First-principles data

With rev-vdW-DF2, we obtain for a Se atom occupying an I lattice site in demicheleite-(I) (bismuth sulfoiodide) (on 1 of 8 sublattice sites) a substitution energy of 1.8 eV.

With PBE, we obtain for a Ge atom occupying an In lattice site in CuAu-I ordered InGaAs₂ (P4̄m2, no. 115) (on 1 of 8 sublattice sites) a substitution energy of 0.9 eV.

Calculations on a Mn atom occupying a Mo lattice site in tetragonal MoGeSi (I4mm, no. 107) (on 1 of 9 sublattice sites) with PBE yield a substitution energy of 1.0 eV.

Calculations on an In atom occupying a Zn lattice site in rhombohedral Zn₃Al₂S₆ (R3, no. 146) (on 1 of 9 sublattice sites) with PBEsol yield a substitution energy of 1.8 eV.